Task: estimate the r2SCAN+rVV10 result for a freestanding (101)-oriented ZrO2 thin film 8 cation layers thick, cut from the ferroelectric orthorhombic Pca2_1 phase (polar axis c, 1×2 cell, with 3 × (OH⁻ added on the positive face and H⁺ added on the negative face) per 74 Å² cell) (remark: not checked against measurements; includes the effect of the field from its faces' net charge; the bare film is only metastable).
Answer: formation energy per pair of surface charges from the clean film and H2O (negative when energetically favoured) -2.793 eV

Task: estimate the one-shot HSE06 on r2SCAN+rVV10 orbitals and geometries result for a freestanding (001)-oriented Hf0.5Zr0.5O2 thin film 6 cation layers thick, cut from the ferroelectric orthorhombic Pca2_1 phase (polar axis c, Hf and Zr in alternate planes, 1×2 cell, with 3 × (OH⁻ added on the positive face and H⁺ added on the negative face) per 53 Å² cell) (remark: not checked against measurements; includes the effect of the field from its faces' net charge; rough, as the bare film leaves this phase).
Answer: formation energy per pair of surface charges from the clean film and H2O (negative when energetically favoured) -1.200 eV